Calculations on potassium substituting for gallium (K_Ga) in β-Ga2O3 [C2/m, No. 12] (charge -1, spin 1/2, on the Ga site with 6 O at a mean 2.00 Å, about C1 symmetry, nucleus: Ga with 6 O at 1.94 to 2.08 Å, 4.13 Å from the atom with the most spin) with HSE (remark: this charge is never the stable one; the isotropic part lacks core polarization) yield an isotropic ⁶⁹Ga hyperfine coupling a of -11.4 MHz and an axial ⁶⁹Ga hyperfine coupling b (A∥ = a + 2b) of 1.06 MHz.
Calculations on Mn on Ga's site next to interstitial N in wurtzite GaN [P63mc] (charge +1, spin 2, about Cs symmetry, nucleus: Ga with 4 N at 1.94 to 1.96 Å, 3.17 Å from the atom with the most spin, mean of 2 alike) with HSE (remark: a state with opposed spins is lower; not HSE06's ground state; the isotropic part lacks core polarization) yield an isotropic ⁶⁹Ga hyperfine coupling a of 14.2 MHz and an axial ⁶⁹Ga hyperfine coupling b (A∥ = a + 2b) of 1.15 MHz.
With HSE, we obtain for Cu on Ga's site in zinc-blende GaP [F-43m] (charge -1, spin 1/2, about C1 symmetry, nucleus: Ga with 4 P at 2.36 to 2.38 Å, 3.75 Å from the atom with the most spin, mean of 2 alike) (remark: the isotropic part lacks core polarization) an isotropic ⁶⁹Ga hyperfine coupling a of 25.0 MHz and an axial ⁶⁹Ga hyperfine coupling b (A∥ = a + 2b) of 6.28 MHz.